Simulation summary

Formula  System  Theory  Widest C–Hf–H angle [degrees]
gaseous HfH(iPr)3  name: hydridotriisopropylhafnium  ωB97X-D3(BJ)  116